First-principles data

In₃Ga₄Sb₃As₄ (R3m, #160), at 6 GPa by GAM => volume per atom 27 Å³ per atom
GeSiO₄ (P4̄2₁m, #113) by AM05 => electron effective mass 0.36 mₑ
Ta₄TiCrFe₂ (P4/mmm, #123) by DFT (r2SCAN) (remark: doubtful) => net magnetization 0.1 Bohr magnetons per atom
Sb₂CrO₂S₃ (I4/mmm, #139), spins ferromagnetic by rev-vdW-DF2 => density of states within about 0.4 eV of the Fermi energy 0.469 states/eV per atom, electron spin polarization in an energy window around EF 30.48 %, largest local spin magnetic moment μ_spin 2.792 Bohr magnetons
Sr₄Pd₈Bi₃Sb (Fmm2, #42), +1.5% biaxial strain in the (010) plane by DFT-PBEsol => volume per atom 24 Å³ per atom
MnPtSe₃S (Pm, #6), spins up-up-down by rev-vdW-DF2 => mean distance to the closest neighbouring atom 2.413 Å
perovskite rubidium calcium hydride, +1.6% biaxial strain in the (001) plane by DFT-PBEsol (remark: doubtful) => harmonic average of the effective mass of holes over crystal directions 1.406 mₑ
TaW₄Cr₄ (I4/mmm, #139), +2% biaxial strain in the (001) plane, other dimensions held by MACE-MPA-0 (machine-learned potential) => E(ε) − E(0) 23.22 meV atom⁻¹, average in-plane stress (tensile positive) 12.24 GPa
MgZr3Ir2NiIn2 (Amm2) by DFT (r2SCAN) => density of states within about 0.2 eV of the Fermi energy 0.576 states/eV per atom, VRH shear modulus G 48.70 GPa, Hill Young's modulus EH 131.1 GPa, polycrystalline Poisson's ratio ν (Hill average) 0.346, longitudinal sound velocity vl (polycrystalline) 4.594 km/s, transverse elastic wave velocity in the polycrystal 2.231 km/s
Tl₂Li₂SeTe (P4mm, #99) by SevenNet-0 (machine-learned potential) => volume per atom 26 Å³ per atom
Cu₂CrSe₄ (Ama2, #40) by rev-vdW-DF2 => net magnetization 0.1 Bohr magnetons per atom
Ti₆IrPd (Pm3̄, #200) by SevenNet-l3i5 (machine-learned potential) => enthalpy of formation -0.5 eV per atom
YLu2Hg3 (P4/mmm) by mBEEF (remark: doubtful: it includes the strain energy of another functional's geometry) => enthalpy of formation -0.6 eV per atom
Lu₃In₅ (Cmmm, #65), on the lattice of Sc3In5 by DFT-PBEsol => density of states within about 0.2 eV of the Fermi energy 0.457 states/eV per atom, VRH shear modulus G 44.95 GPa, Hill Young's modulus EH 115.7 GPa, polycrystalline Poisson's ratio ν (Hill average) 0.287, longitudinal sound velocity vl (polycrystalline) 3.795 km/s, transverse elastic wave velocity in the polycrystal 2.075 km/s
BaCaTe₂ (P4/mmm, #123), on the lattice of BaSrTe2 by hybrid DFT (HSE06) => calculated bandgap 2.5 eV
CaZr₂Mo (P4/mmm, #123) by PBEsol+SOC (remark: doubtful: it includes the strain energy of another functional's geometry) => enthalpy of formation 0.1 eV per atom
HfTiFe3Sb2 (R3m) by vdW-DF3-opt2 => volume per atom 15 Å³ per atom
Fe₃IrN (Pm3̄m, #221) by DFT (r2SCAN) => density of states within about 0.2 eV of the Fermi energy 0.702 states/eV per atom, electron spin polarization in an energy window around EF -71.52 %, largest local spin magnetic moment μ_spin 2.862 Bohr magnetons
Na₂LaSbSe₄ (P2/m, #10) by PET-MAD-S 1.6 (machine-learned potential) => volume per atom 27 Å³ per atom
Li₅PO (P4/mmm, #123) by r2SCAN0 => calculated minimum direct energy gap 3.108 eV
Pb₆Zn₂TeSSe₆ (I4mm, #107) by DFT (r2SCAN) => volume per atom 28 Å³ per atom
Sn₅Ge₃O₈ (I4mm, #107) by mBJ => electron effective mass 0.32 mₑ
CsNaBi2Ti4O12 (Amm2) by SevenNet-0 (machine-learned potential) => volume per atom 15 Å³ per atom
Pd₂FeCo (Imm2, #44), on the lattice of Mn2FeCo by PBEsol+DMFT => largest lasting magnetic moment of any d shell in the paramagnetic regime 2.277 Bohr magnetons, largest instantaneous d-shell moment m_inst 2.586 Bohr magnetons